Co₂NiTi (space group P4/mmm), at a pressure of 7.5 GPa by WC -> magnetic moment 0.32 μB per atom
Co₃CuNi₄ (space group P4/mmm) by OFR2 -> magnetic moment 0.95 μB per atom
InO₄Ru (space group P2₁/c), biaxially strained by +3% in the (001) plane by mBEEF -> magnetic moment 0.49 μB per atom
CrAsS4 (space group C2/m), started as C2/m (form 2) by TASK -> magnetic moment 0.44 μB per atom
GeO₆V₂ (space group C2/m), spins antiparallel between neighbouring (010) planes by DFT (r2SCAN) -> magnetic moment 0.00 μB per atom
LaMnAl6 (space group P4/mmm), spins alternating (100) planes by DFT-PBEsol -> magnetic moment 0.00 μB per atom
CoFeTaTi (space group F4̄3m) by DFT-PBEsol -> magnetic moment 0.43 μB per atom
GeO₄V (space group I4̄) by hybrid DFT (HSE06) -> magnetic moment 0.17 μB per atom
FeHg (space group P4/mmm) by LDA+SOC (remark: not the ground state) -> magnetic moment 0.00 μB per atom
C₁₆H₂₄Br₄CuN₂ (space group C2), cell parameters taken from C₁₆H₂₄Cl₄CuN₂ by DFT (r2SCAN) -> magnetic moment 0.02 μB per atom
cubic triiron tetraoxide by DFT (r2SCAN) -> magnetic moment 0.57 μB per atom; vs measured: saturation moment per atom = 0.57 μB (inverse spinel)
TiTe₃ (titanium tritelluride) (space group P4/mmm), cell parameters taken from SnTe₃ by revTPSS (remark: doubtful) -> magnetic moment 0.48 μB per atom